First-principles data

[HSE06] substitutional F on the O site in amorphous Ga-Zn-O (Ga:Zn = 5:1), at an O site with original Ga–O bond lengths of 1.84, 1.88 and 1.90 Å, E_F at the CBM, referenced to ½F₂ and ½O₂ (remark: a learned potential made the glass; not checked against measurements; one site in one model): energy of formation for charge state +1 = 0.27 eV
[PBEsol on rescaled r2SCAN geometries] Co (Fm-3m, #225), N-O interstitial pair, 108-site supercell, pair separation 3.65 Å, 1 common host neighbor, N coordinated by 6 Co and O by 6 Co (remark: not checked against measurements): binding energy E_b (positive values indicate an attractive interaction) = -0.110 eV
[r2SCAN+rVV10//rev-vdW-DF2] reaction TiF4* → TiF3* + F* on Al-terminated γ-TiAl(110) precovered with 8.8 H per nm², A = 1.37 nm² (remark: the same calculation in rev-vdW-DF2 missed its lab check on clean surfaces' barriers; the slab's lower magnetic state isn't used): reaction barrier measured from the adsorbed reactant = 1.34 eV, apparent activation energy relative to the gas-phase reactant = -1.50 eV, transition-state energy relative to that on the clean surface, both referenced to the gas phase = 0.15 eV
[r²SCAN] amorphous Ga-Zn oxide (Ga:Zn = 1:5), O atom (bonded to 4 Zn; 3.29 Å from the defect) at interstitial H (charge +1; as a hydroxyl; nearest metals Zn at 2.6 Å, Zn at 2.6 Å, Zn at 2.7 Å, Zn at 3.1 Å and Ga at 3.4 Å) (remark: not checked against measurements; a learned potential made the glass; includes a lasting rearrangement of the glass; without the cell's charged background, about 0.2 eV higher per unit of positive charge; with the core hole its sign may differ): initial-state ΔBE(O 1s) vs. the O mean in the defect-free film = 0.01 eV, change in the atom's initial-state O 1s binding energy on introducing the defect = 0.28 eV
[r2SCAN+rVV10] a 6-atom Pd cluster on TiN(111), with a full layer of F in the places of the next N (remark: an idealized termination; this method missed its lab check; reactions weren't searched for, so a lower one may exist): energy of the surface-bond-breaking configuration relative to the lowest-energy intact configuration = -0.21 eV
[PBE0-D3(BJ)/SMD//B3LYP-D4] aqueous-phase rupture of the Ge–O linkage in Ge(OH)₃-OSiH₃, a cluster mimicking the oxide on SiGe, by the HF₂⁻ anion, 6 extra explicit H2O, [etchant] = 1 M, associative pathway (remark: this method missed its lab check): ΔG_RC relative to isolated reactants (T = 25 °C) = 9.3 kJ mol⁻¹, G(TS1) − G(separated reactants) for Ge–F formation at 25 °C = 31.2 kJ mol⁻¹, G(adduct intermediate) − G(separated reactants) at 25 °C = 15.1 kJ mol⁻¹, G_rel of transition state 2 (H transfer and Ge–O bond rupture, 25 °C, zero at the isolated reactants) = 40.9 kJ mol⁻¹, ΔG of the product complex vs. separated reactants (25 °C) = 5.4 kJ mol⁻¹
[rev-vdW-DF2] the reaction IrCl3* → IrCl2* + Cl* on Si-terminated IrSi(011) (axes b < a < c) precovered with 8.3 I per nm², 1.57 nm² cell (remark: this method missed its lab check on clean surfaces' barriers; the layer rearranges into a higher form than its reference, and a lower one may exist; any barrier to entering the layer is left out; only an estimate, as no saddle converged): apparent activation energy relative to the gas-phase reactant = -2.43 eV
[PBEsol on HSE06 geometries] monoclinic Ga₂O₃, silver dopant on a gallium site, charge 0, spin 1, on the Ga site with 6 O at a mean 2.00 Å, about Cs symmetry, nucleus: O with 2 Ga at 1.81 to 1.82 Å and 1 Ag at 2.08 Å, 2.08 Å from the atom with the most spin: isotropic ¹⁷O hyperfine constant A_iso = -43.3 MHz, ¹⁷O anisotropic HFCC A_aniso (A∥ = A_iso + 2A_aniso) = -11.2 MHz, ¹⁷O quadrupolar coupling constant C_Q = 7.50 MHz, N↑ − N↓ in the atom's Voronoi cell = 0.140 electrons
[r2SCAN+rVV10] perovskite CaTiO₃ supercell of 8 formula units with 1 Ti replaced by In and 1 H added interstitially, lowest-energy configuration found, zero stress, space group P1, pseudocubic axes with a ≤ b ≤ c (remark: not checked against measurements): lattice parameter along the a axis = 3.833 angstrom, b-axis length = 3.856 angstrom, c-axis lattice constant = 3.864 angstrom, V_cell/Z = 57.09 Å³, ⟨B–X–B⟩ angle (B = octahedral cation, X = bridging anion) = 151.3 degrees, largest deviation of α, β or γ from 90° = 1.6 degrees
[r2SCAN+rVV10] unsupported 2-cation-layer (010) slab cleaved from ferroelectric o-ZrO₂ (Pca21), P ∥ c, 2 × (O → 2 F) per face, 27 Å² cell (remark: not checked against measurements; it may have no barrier to the lower form; only metastable): cation interlayer relaxation Δd_1,2 vs. bulk (counted from the surface inward, top and bottom averaged) = 0.1 %
[HSE06] ordered Hf₀.₅Zr₀.₅O₂ (Pc, #7), cobalt dopant on a hafnium site, polar orthorhombic phase, Hf and Zr in alternate (001) planes, charge 0, spin 5/2, about C1 symmetry, nucleus: Co with 6 O at 1.96 to 2.09 Å, part of the defect and with the most spin (remark: transition-metal guests' couplings missed their lab check; a lower, rearranged state exists; the orbital term is left out, and may be large): isotropic hyperfine coupling constant of ⁵⁹Co = -145 MHz, b(⁵⁹Co) (defined by A_∥ = a + 2b) = 35.6 MHz
[PBEsol on HSE06 geometries] film of HfO₂ on nitrided-SiO₂/Si(001), mean line of the regular Hf atoms inside the amorphous HfO2 in a stack (remark: one small model of the interface; the frozen core made Hf's shifts 21% too large in test molecules): σ of the initial-state Hf 4f core-level shifts over atoms = 0.24 eV